1. Hf2ScN (space group P63/mmc), +2.4% uniaxial strain along [11-20]: HSE06 density of states within about 0.2 eV of the Fermi energy 0.507 states/eV per atom, strain energy 7.249 meV per atom, applied uniaxial stress (σ > 0 for tension) 5.483 GPa
2. MgSiPAs (space group I2₁2₁2₁): HSE06 volume 22.1 Å^3/atom
3. Hf2RuN (space group Immm): PET-OMat-S (machine-learned potential) formation energy -0.63 eV/atom
4. SrCaAu2Sn2 (space group P-3m1): PBEsol (remark: without LO-TO splitting) top zone-centre optical mode 205 cm-1